Computed values

We ran HSE06 hybrid DFT on Cu on Ti's site in anatase TiO2 [I41/amd] (charge 0, spin 3/2, about C2v symmetry, nucleus: O with 2 Ti at 1.90 to 1.94 Å and 1 Cu at 1.99 Å, 1.99 Å from the atom with the most spin, mean of 2 alike) (remark: a lower, rearranged state exists) and found that its isotropic ¹⁷O hyperfine coupling a is -21.3 MHz, its axial ¹⁷O hyperfine coupling b (A∥ = a + 2b) is -6.46 MHz, its quadrupole coupling eQVzz/h of ¹⁷O is -3.77 MHz, its field-gradient asymmetry η is 0.22, its net spin on the atom (in its Voronoi cell) is 0.123 electrons and its net s spin on the atom (in its PAW sphere) is 0.008 electrons. When the point defect C(O) in monoclinic ZrO2 (charge +3, spin 1/2, on the O site with 3 Zr at a mean 2.09 Å, about C1 symmetry, nucleus: O with 1 C at 1.39 Å and 3 Zr at 2.21 to 2.65 Å, 1.39 Å from the atom with the most spin) is calculated with r2SCAN on HSE06 geometries (remark: in a test radical the isotropic part was over 25% off the all-electron value), the isotropic ¹⁷O hyperfine coupling a is -19.2 MHz and the axial ¹⁷O hyperfine coupling b (A∥ = a + 2b) is -14.1 MHz. When the point defect Mg(Ga) in monoclinic Ga2O3 (charge +1, spin 1, on the Ga site with 6 O at a mean 2.00 Å, about C1 symmetry, nucleus: O with 2 Ga at 1.90 Å and 1 Mg at 2.07 Å, 3.0 Å from the atom with the most spin) is calculated with HSE06 hybrid DFT, the isotropic ¹⁷O hyperfine coupling a is -36.3 MHz, the axial ¹⁷O hyperfine coupling b (A∥ = a + 2b) is -44.7 MHz, the quadrupole coupling eQVzz/h of ¹⁷O is -6.72 MHz, the field-gradient asymmetry η is 0.48, the net spin on the atom (in its Voronoi cell) is 0.566 electrons and the net s spin on the atom (in its PAW sphere) is 0.013 electrons. We ran PBEsol on HSE06 geometries on Al(Si)-V(O) in alpha-quartz SiO2 [P3221] (charge 0, spin 1/2, about C1 symmetry, nucleus: O with 1 Si at 1.59 Å and 1 Al at 1.67 Å, 3.9 Å from the atom with the most spin) (remark: this charge is never the stable one) and found that its isotropic ¹⁷O hyperfine coupling a is -13.3 MHz, its axial ¹⁷O hyperfine coupling b (A∥ = a + 2b) is -3.55 MHz, its quadrupole coupling eQVzz/h of ¹⁷O is -3.85 MHz and its net spin on the atom (in its Voronoi cell) is 0.027 electrons. We ran HSE06 hybrid DFT on Mn on In's site in bixbyite In2O3 [Ia-3] (charge +1, spin 3/2, on the In site with 6 O at a mean 2.18 Å, about S6 symmetry, nucleus: O with 4 In at 2.12 to 2.24 Å, 4.06 Å from the atom with the most spin, mean of 6 alike) and found that its isotropic ¹⁷O hyperfine coupling a is -1.02 MHz, its axial ¹⁷O hyperfine coupling b (A∥ = a + 2b) is -0.28 MHz, its quadrupole coupling eQVzz/h of ¹⁷O is -1.37 MHz, its field-gradient asymmetry η is 0.64, its net spin on the atom (in its Voronoi cell) is 0.005 electrons and its net p spin on the atom (in its PAW sphere) is 0.004 electrons. We ran r2SCAN on HSE06 geometries on the point defect V(Al) in sapphire (Al2O3) (charge -1, spin 1, about C1 symmetry, nucleus: O with 4 Al at 1.85 to 2.08 Å, 2.3 Å from the atom with the most spin, mean of 2 alike) (remark: in a test radical the isotropic part was over 25% off the all-electron value) and found that its isotropic ¹⁷O hyperfine coupling a is -17.5 MHz and its axial ¹⁷O hyperfine coupling b (A∥ = a + 2b) is -11.3 MHz. When Al(Hf)-V(O) in HfZrO4 [Pc] (polar orthorhombic phase, Hf and Zr in alternate (001) planes, charge 0, spin 1/2, on the O site with 2 Hf and 2 Zr at a mean 2.19 Å, about C1 symmetry, nucleus: O with 2 Zr at 2.04 to 2.12 Å and 1 Hf at 2.14 Å, 5.13 Å from the atom with the most spin) is calculated with r2SCAN on HSE06 geometries (remark: in a test radical the isotropic part was over 25% off the all-electron value), the isotropic ¹⁷O hyperfine coupling a is -10.3 MHz and the axial ¹⁷O hyperfine coupling b (A∥ = a + 2b) is -1.87 MHz. When Mg(Hf)-H(i) in baddeleyite-type HfO2 (charge 0, spin 1/2, about C1 symmetry, nucleus: O with 1 Mg at 2.13 Å and 3 Hf at 2.14 to 2.22 Å, 2.6 Å from the atom with the most spin) is calculated with PBEsol on HSE06 geometries (remark: this charge is never the stable one), the isotropic ¹⁷O hyperfine coupling a is -3.04 MHz, the axial ¹⁷O hyperfine coupling b (A∥ = a + 2b) is -6.18 MHz, the quadrupole coupling eQVzz/h of ¹⁷O is 0.78 MHz and the net spin on the atom (in its Voronoi cell) is 0.038 electrons. When interstitial H in cubic Y2O3 [Ia-3] (charge 0, spin 1/2, about C3 symmetry, nucleus: O with 4 Y at 2.26 to 2.32 Å and 1 H at 2.51 Å, 2.51 Å from the atom with the most spin, mean of 3 alike) is calculated with DD-PBE0 on HSE06 geometries (remark: this charge is never the stable one), the isotropic ¹⁷O hyperfine coupling a is -13.4 MHz, the axial ¹⁷O hyperfine coupling b (A∥ = a + 2b) is -8.49 MHz, the quadrupole coupling eQVzz/h of ¹⁷O is -1.00 MHz and the net spin on the atom (in its Voronoi cell) is 0.047 electrons. We ran HSE06 hybrid DFT on the point defect N(O) in HfSiO4 [I41/amd] (charge 0, spin 1/2, about Cs symmetry, nucleus: O with 1 Si at 1.62 Å and 2 Hf at 2.11 to 2.28 Å, 2.85 Å from the atom with the most spin, mean of 2 alike) and found that its isotropic ¹⁷O hyperfine coupling a is -2.44 MHz, its axial ¹⁷O hyperfine coupling b (A∥ = a + 2b) is -1.70 MHz, its quadrupole coupling eQVzz/h of ¹⁷O is -2.88 MHz, its field-gradient asymmetry η is 0.87, its net spin on the atom (in its Voronoi cell) is 0.008 electrons and its net p spin on the atom (in its PAW sphere) is 0.007 electrons. When the point defect Os(Ga) in InGaZnO4 [P2/m] (Ga and Zn ordered in rows, charge +3, spin 1, about Cs symmetry, nucleus: O with 1 Os at 1.89 Å and 3 In at 2.30 to 2.39 Å, 1.89 Å from the atom with the most spin) is calculated with HSE06 hybrid DFT, the isotropic ¹⁷O hyperfine coupling a is -6.33 MHz, the axial ¹⁷O hyperfine coupling b (A∥ = a + 2b) is 7.56 MHz, the quadrupole coupling eQVzz/h of ¹⁷O is -3.91 MHz, the field-gradient asymmetry η is 0.08, the net spin on the atom (in its Voronoi cell) is 0.173 electrons and the net s spin on the atom (in its PAW sphere) is 0.002 electrons. When the point defect Co(Zn) in B4 ZnO (charge 0, spin 3/2, about C3v symmetry, nucleus: O with 4 Zn at 1.97 to 1.98 Å, 3.22 Å from the atom with the most spin) is calculated with DD-PBE0 on HSE06 geometries, the isotropic ¹⁷O hyperfine coupling a is -0.09 MHz, the axial ¹⁷O hyperfine coupling b (A∥ = a + 2b) is -0.36 MHz, the quadrupole coupling eQVzz/h of ¹⁷O is 0.07 MHz and the net spin on the atom (in its Voronoi cell) is 0.002 electrons. When N(O)-V(O) in sinoite (Si2N2O) (charge +2, spin 1/2, about Cs symmetry, nucleus: O with 2 Si at 1.61 to 1.63 Å, 5.18 Å from the atom with the most spin, mean of 2 alike) is calculated with r2SCAN on HSE06 geometries (remark: in a test radical the isotropic part was over 25% off the all-electron value), the isotropic ¹⁷O hyperfine coupling a is -3.06 MHz and the axial ¹⁷O hyperfine coupling b (A∥ = a + 2b) is -0.56 MHz. When V(O)-H(i) in alpha-quartz GeO2 (charge 0, spin 1/2, about C1 symmetry, nucleus: O with 2 Ge at 1.73 to 1.78 Å, 3.97 Å from the atom with the most spin) is calculated with PBEsol on HSE06 geometries (remark: this charge is never the stable one), the isotropic ¹⁷O hyperfine coupling a is -58.8 MHz, the axial ¹⁷O hyperfine coupling b (A∥ = a + 2b) is -10.5 MHz, the quadrupole coupling eQVzz/h of ¹⁷O is -6.66 MHz and the net spin on the atom (in its Voronoi cell) is 0.066 electrons. We ran r2SCAN on HSE06 geometries on Al on Sn's site in rutile SnO2 [P42/mnm] (charge +1, spin 1, about C1 symmetry, nucleus: O with 1 Al at 2.09 Å and 2 Sn at 2.21 to 2.23 Å, with the most spin, mean of 2 alike) (remark: in a test radical the isotropic part was over 25% off the all-electron value) and found that its isotropic ¹⁷O hyperfine coupling a is -46.9 MHz and its axial ¹⁷O hyperfine coupling b (A∥ = a + 2b) is -56.2 MHz.